First-principles data

GGA-PBEsol predicts that MnP-type PdSi(010) surface (#62) (3.5 Å thick film) has a surface energy of 1.56 J/m2.
GGA-PBE predicts that the (010) surface of C54 TiSi2 (Fddd) (6.1 Å film) (remark: doubtful: it includes the strain energy of another functional's geometry) has a surface energy of 1.87 J/m2.
r²SCAN gives ScVSn2(100) surface (#31) (6.4 Å thick film) (remark: doubtful: it includes the strain energy of another functional's geometry) a surface energy of 0.92 J/m2.
SevenNet-l3i5+D3(BJ) (machine-learned potential) gives the (0001) surface plane of low quartz (SiO2) (7.3 Å thick film) a surface energy of 2.41 J/m2. Experimentally, SiO2 (quartz, P3121) has a mean surface energy of 0.78 J/m² (powder).
vdW-DF2 predicts that ZnGeN2(11-20) surface (#160) (4.8 Å thick film) (remark: doubtful: it includes the strain energy of another functional's geometry) has a surface energy of 1.28 J/m2.
GGA-PBE predicts that NiTi2(111) surface (#225) (13.3 Å thick film) (remark: doubtful: it includes the strain energy of another functional's geometry) has a surface energy of 1.53 J/m2.
PET-OMat-S (machine-learned potential) gives CoNiSi2(010) surface (#31) (15.4 Å thick film) a surface energy of 2.35 J/m2.
optB88-vdW gives ZnSiN2(11-20) surface (#160) (9.2 Å thick film) (remark: doubtful: it includes the strain energy of another functional's geometry) a surface energy of 1.42 J/m2.
GGA-PBE predicts that monoclinic HfO2(010) surface (#14) (5.2 Å thick film) (remark: doubtful: it includes the strain energy of another functional's geometry) has a surface energy of 2.50 J/m2.
LDA predicts that 2H-CuGaO2(10-10) surface (5.1 Å thick film) has a surface energy of 0.92 J/m2.
SevenNet-l3i5+D3(BJ) (machine-learned potential) predicts that θ-Al2O3(001) surface (16.3 Å thick film) has a surface energy of 1.79 J/m2. As measured, Al2O3 (phase not stated) has a mean surface energy of 0.905 J/m² (face).
GGA-PBEsol gives WC-type MoN(11-20) surface (7.2 Å thick film) (remark: doubtful: it includes the strain energy of another functional's geometry) a surface energy of 2.42 J/m2.
GGA-PBEsol gives Pb3Sn2SSe4(11-20) surface (#160) (4.2 Å thick film) a surface energy of 0.25 J/m2.
SevenNet-l3i5 (machine-learned potential) gives the (110) surface of Pd (Fm-3m) (8.2 Å film) a surface energy of 1.33 J/m2. When Pd (fcc, Fm-3m) is measured, the mean surface energy is 2.1 J/m².
PBE+rVV10L gives HfSnO4(001) surface (#13) (5.3 Å thick film) (remark: doubtful: it includes the strain energy of another functional's geometry) a surface energy of 1.37 J/m2.
LDA predicts that NiCu(001) surface (#12) (16.8 Å thick film) has a surface energy of 2.39 J/m2.
LDA gives Nb2CN(10-10) surface (#166) (4.5 Å thick film) a surface energy of 3.26 J/m2.
PET-MAD-S 1.6 (machine-learned potential) gives D023-ZrGa3(100) surface (#139) (10.0 Å thick film) a surface energy of 1.40 J/m2.
GGA-PBE gives zircon LuVO4(110) surface (7.5 Å thick film) a surface energy of 0.75 J/m2.
optB88-vdW predicts that the (110) surface of B2 PdAl (Pm-3m) (12.9 Å film) (remark: doubtful: it includes the strain energy of another functional's geometry) has a surface energy of 1.31 J/m2.
LDA predicts that the (100) surface of BaSrBi (I4/mmm) (5.1 Å film) (remark: doubtful: it includes the strain energy of another functional's geometry) has a surface energy of 0.59 J/m2.
r²SCAN gives TiSiC2(11-20) surface (#156) (9.7 Å thick film) (remark: doubtful: it includes the strain energy of another functional's geometry) a surface energy of 2.00 J/m2.
r2SCAN+D3(BJ) predicts that CuPt-ordered InAs0.5Sb0.5(11-20) surface (4.5 Å thick film) (remark: doubtful: it includes the strain energy of another functional's geometry) has a surface energy of 0.49 J/m2.
WC gives the (001) surface of rock-salt CaTe (Fm-3m) (9.4 Å film) (remark: doubtful: it includes the strain energy of another functional's geometry) a surface energy of 0.39 J/m2.